DFT results

HfBeSi [P63/mmc]
functional: DFT-r2SCAN
nearest-neighbour bond length d(Be–Si): 2.13 Å
nearest-neighbour bond length d(Hf–Be): 2.78 Å

K4Er3TmTe8 [R-3m]
functional: r²SCAN+rVV10
me*: 0.49 m_0

Ti2NiAs [P21/m]
functional: DFT-r2SCAN
imaginary part of the dielectric constant due to interband transitions at 3 eV: 16
imaginary part of the dielectric constant due to interband transitions at 5 eV: 9.1

Au7Zn2Al2 [Imm2]
functional: DFT-r2SCAN
spectral reflectance R(λ) at 450 nm: 71 %
spectral reflectance R(λ) at 550 nm: 72 %
spectral reflectance R(λ) at 633 nm: 75 %
spectral reflectance R(λ) at 650 nm: 76 %

Y2H2IBr3 [P3m1]
functional: r²SCAN+rVV10
convex hull distance ΔE_hull: 6 meV atom⁻¹
cohesive energy: 4.07 eV per atom
crystal density: 4.89 g/cc
DFT+SOC formation energy: -1.655 eV per atom

HfMoCo4 [F-43m]
functional: DFT-r2SCAN
calculated bandgap energy: 0.00 eV

Sc2SbAs [P63/mmc]
functional: DFT-r2SCAN
average volume per atom: 23.0 Å3/atom

SrCa7Mn7TiO21 [P1]
functional: r²SCAN+U
N(EF): 0.082 per eV per atom

Ba5Pt2Ag [I4/mcm]
functional: DFT-r2SCAN
DOS at EF with SOC: 0.67 per eV per atom

AuAsF6 [Ia-3]
functional: DFT-r2SCAN
bulk/shear modulus ratio: 8.74
longitudinal elastic wave velocity (vl): 2.81 km s⁻¹
transverse wave speed cT: 0.88 km s⁻¹
mean sound velocity vm: 1.01 km s⁻¹
ΘD: 126 K
κL,min: 0.45 W/m·K

C13H9CdN5S5 [P-1]
functional: r²SCAN+rVV10
elastic constant C45: 2.4 GPa
elastic constant C46: 0.6 GPa
elastic constant C56: 0.0 GPa

RbCdUBr6 [P-31c]
functional: r²SCAN+U
barycentre of the filled part of the U 5f band referenced to the valence band edge Ev: -0.08 eV
number of electrons in occupied 4p states per Br atom: 5.5
barycentre of the filled part of the Br 4p band referenced to the valence band edge Ev: -3.26 eV

GeSe [Pmmn]
functional: DFT-r2SCAN
number of electrons in occupied 4s states per Ge atom: 1.9
barycentre of the filled part of the Ge 4s band referenced to the valence band edge Ev: -7.64 eV
number of electrons in occupied 4p states per Ge atom: 1.9
number of electrons in occupied 4p states per Se atom: 4.3
barycentre of the filled part of the Se 4p band referenced to the valence band edge Ev: -3.85 eV

MgZr2Au2 [P4/mbm]
functional: DFT-r2SCAN
principal component of the electric field gradient at the magnesium site: 0.87 ×10²¹ V/m²
quadrupole asymmetry parameter for magnesium: 0.00
Mg quadrupolar coupling constant CQ (absolute value): 4.18 MHz
highest pure quadrupole resonance frequency of magnesium: 1.25 MHz
principal component of the electric field gradient at the zirconium site: 6.33 ×10²¹ V/m²
quadrupole asymmetry parameter for zirconium: 0.47

Rb4LaNp3S8 [R-3m]
functional: DFT-HSE06
calculated bandgap energy: 1.57 eV

SrCaAg10 [Pmmm]
functional: DFT-r2SCAN
ratio of absorption cross-section to particle volume for a small sphere suspended in water at wavelengths of 400 to 700 nm: 58 μm²/μm³
ratio of absorption cross-section to particle volume for a small sphere suspended in water at wavelengths of 700 to 1350 nm: 2.8 μm²/μm³

PtZnSi [Pnma]
functional: DFT-r2SCAN
maximum ρλ over the transport axes: 24.9 ×10⁻¹⁶ Ω m²

C18H20Cl6N2Si2 [P-1]
functional: r²SCAN+rVV10
elastic constant C11: 14.8 GPa
elastic constant C12: 4.5 GPa
elastic constant C13: 7.5 GPa
elastic constant C22: 16.8 GPa
elastic constant C23: 9.3 GPa
elastic constant C33: 24.4 GPa

CeYbSe3 [Cmcm]
functional: r²SCAN+rVV10
unscreened Drude plasma frequency ħω_p: 0.45 eV
lowest plasmon energy: 16.30 eV
absorptance averaged over the solar spectrum in the opaque limit: 74 %
luminous transmittance of a 10 nm thick film: 60 %
⟨ε2^inter⟩ (800–2500 nm): 3.5

La2B8O15 [P2/c]
functional: DFT-r2SCAN
principal component of the electric field gradient at the lanthanum site: -11.3 ×10²¹ V/m²
quadrupole asymmetry parameter for lanthanum: 0.73
La quadrupolar coupling constant CQ (absolute value): 56.4 MHz
highest pure quadrupole resonance frequency of lanthanum: 11.4 MHz

K2CrTe3O12 [C2/m]
functional: DFT-r2SCAN
effective mass of holes at 2° to the a-axis: 3.3 m_0
hole mass along the b-axis: 3.3 m_0

KOsF6 [R-3]
functional: DFT-r2SCAN
linear pressure coefficient of Eg: -12.9 meV/GPa
calculated hydrostatic deformation potential of the gap (dE_g/dlnV): 0.26 eV
calculated rate of change of the minimum vertical gap with the natural logarithm of volume: 0.27 eV
d ln μ/d ln V of the magnetic moment μ: 0.01
K: 20.4 GPa

MgTiPt6 [P4/mmm]
functional: DFT-r2SCAN
smallest platinum–platinum separation d_min: 2.74 Å
nearest-neighbour bond length d(Ti–Pt): 2.74 Å
nearest-neighbour bond length d(Mg–Pt): 2.78 Å

DyReB4 [Pbam]
functional: DFT-r2SCAN
elastic constant C11: 522 GPa
elastic constant C12: 105 GPa
elastic constant C13: 109 GPa
elastic constant C22: 523 GPa
elastic constant C23: 114 GPa
elastic constant C33: 481 GPa

CoNi3Si2 [Ibam]
functional: DFT-r2SCAN
lightness (L*): 79
a* value: 0.00
b*: 4
colour coordinate C* (CIELAB): 4

Rb2CaF4 [I4/mmm]
functional: DFT-r2SCAN
average Bader volume of Rb: 26.8 Å^3
average Bader volume of Ca: 11.1 Å^3
average Bader volume of F: 17.5 Å^3

MgPd9Zn2 [P4/mmm]
functional: DFT-r2SCAN
plasma energy ħω_p: 5.06 eV
rms Fermi velocity ⟨v_F²⟩^(1/2): 3.86 ×10⁵ m/s
ρλ: 9.14 ×10⁻¹⁶ Ω m²
smallest intraband plasma frequency: 4.80 eV
Drude plasma energy (maximum over directions): 5.18 eV
figure of merit ρλ along the optimal transport axis: 8.90 ×10⁻¹⁶ Ω m²

Ba2Au3ZnSb4 [P-4m2], Mössbauer signal from 121Sb nuclei
functional: r²SCAN+rVV10
site-averaged isomer shift δIS (rel. to InSb): -0.51 mm/s

CeCmZr2O7 [Imma]
functional: r²SCAN+U
convex hull distance ΔE_hull: 0.0 meV atom⁻¹
crystal density: 7.36 g/cc
net magnetisation: 0.00 μB per formula unit

Bi3In3S8 [R-3m]
functional: r²SCAN+rVV10
spectral reflectance R(λ) at 450 nm: 31 %
spectral reflectance R(λ) at 550 nm: 27 %
spectral reflectance R(λ) at 633 nm: 27 %
spectral reflectance R(λ) at 650 nm: 27 %

Sr3LaBi4Cu2O12 [P1]
functional: r²SCAN+U+rVV10
average volume per atom: 15.7 Å3/atom

Mg3Zn2Ga4 [C2/m]
functional: DFT-r2SCAN
modulus of rigidity: 24.5 GPa
elastic modulus: 64.8 GPa
Poisson's ratio: 0.33
crystal density: 4.97 g/cc
K: 59.9 GPa
universal anisotropy index A^U: 0.90